Simulation summary

Crystal  Space group  Method  Result
CaPt4Sn2  #136  DFT-r2SCAN  Im ε_inter at ħω = 3 eV 11; Im ε_inter at ħω = 5 eV 6.8
Ti4Ag3  #139  DFT-r2SCAN  shear modulus μ 45.5 GPa; Young's modulus E 121 GPa; Poisson ratio (ν) 0.33; volumetric mass density 7.14 g cm⁻³; incompressibility K 116 GPa; universal anisotropy index A^U 1.6
BiAlGeO5  #15  DFT-r2SCAN  volumetric mass density 6.85 g cm⁻³
BFN  #194  r²SCAN+U  average Bader volume per Ba atom 21.7 Å3; average Bader volume per Fe atom 7.6 Å3; average Bader volume per Nb atom 8.9 Å3; average Bader volume per O atom 13.0 Å3